Computed values

r²SCAN+rVV10 gives TaPtS2Se2 [P3m1] a DOS near EF (about ±0.4 eV) of 0.292 states/eV per atom.
hybrid DFT (HSE06) predicts that La2RhBi4 [P-4m2] has a DOS near EF (about ±0.4 eV) of 0.559 states/eV per atom.
DFT (PBEsol) predicts that a neutral Al-on-Ni antisite (next to 6 Al and 3 Hf) in YHfNi2Al4 [Amm2] (32-atom cell) has a DOS near EF (about ±0.4 eV) of 0.389 states/eV per atom.
TM gives ZnCu4NiSe8 [R3m] (remark: doubtful: it includes the strain energy of another functional's geometry) an enthalpy of formation of -0.05 eV/atom.
DFT (r2SCAN) predicts that the (100) BeAg2SnS4 surface [I-42m] (10.5 Å film) has a surface formation energy of 0.76 J m⁻².
DFT (r2SCAN) gives Fe3PtNi2 [P4/mmm] a theoretical bandgap energy of 0.00 eV.
DFT (r2SCAN) gives the (001) surface of CaLa5Au6 [Immm] (15.7 Å film) a work function Φ of 2.75 eV.
PET-OMat-S (machine-learned potential) predicts that ScMnGe [P4/nmm] has a volume of 16.7 A^3/atom.